Computed values

Calculations on a Ga atom (bonded to 4 O; 2.83 Å from the defect) at an O vacancy holding one H (charge +1; as H on metal; the missing O was bonded to 2 Ga and 1 Zn; nearest metals Ga at 1.6 Å, Zn at 2.3 Å, Ga at 2.8 Å, Ga at 2.8 Å and Ga at 3.2 Å) in Ga-Zn-O in the amorphous phase (Ga:Zn at. ratio 5:1) with DFT-r2SCAN (remark: such values missed their lab check; a learned potential made the glass) yield a NQCC C_Q for Ga-71 of 14.1 MHz and a η (EFG) of 0.40.

With DFT-r2SCAN, we obtain for a Ga atom (bonded to 4 O; 3.06 Å from the defect) at interstitial H (charge -1; as a hydroxyl; nearest metals Zn at 2.3 Å, Ga at 2.4 Å, Zn at 2.9 Å, Ga at 2.9 Å and Ga at 3.1 Å) in Ga-Zn-O in the amorphous phase (Ga:Zn at. ratio 2:1) (remark: such values missed their lab check; a learned potential made the glass; metals trap two of the electrons; includes a lasting rearrangement of the glass) a NQCC C_Q for Ga-71 of 19.7 MHz and a η (EFG) of 0.47.

With LAK on r2SCAN geometries, we obtain for a Ga atom (bonded to 4 O at 1.82 to 1.91 Å) in amorphous Ga2O3 (sample 8, generated by quenching, no defect introduced) (remark: such values missed their lab check; a learned potential made the glass) a NQCC C_Q for Ga-71 of 25.5 MHz.

With HSE06 on r2SCAN geometries, we obtain for a Ga atom (with a share of the trapped electrons; neighbours O at 1.89, 1.90 and 1.92 Å; nearest metal In at 2.66 Å; 1.52 Å from the defect) at an O vacancy (charge 0; the missing O was bonded to 1 In and 2 Ga; nearest metals Ga at 1.5 Å, In at 1.8 Å, Ga at 2.3 Å, Ga at 3.2 Å and Ga at 3.4 Å) in In-Ga-O in the amorphous phase (In:Ga at. ratio 1:5) (remark: such values missed their lab check; a learned potential made the glass) a NQCC C_Q for Ga-71 of 22.5 MHz and a η (EFG) of 0.75.

Calculations on a Ga atom (bonded to 4 O; 2.42 Å from the defect) at interstitial H (charge +1; as a hydroxyl; nearest metals Ga at 2.4 Å, Ga at 2.4 Å, Ga at 3.0 Å, Ga at 3.1 Å and In at 3.4 Å) in In-Ga-O in the amorphous phase (In:Ga at. ratio 1:2) with LAK on r2SCAN geometries (remark: such values missed their lab check; a learned potential made the glass) yield a NQCC C_Q for Ga-71 of 19.1 MHz.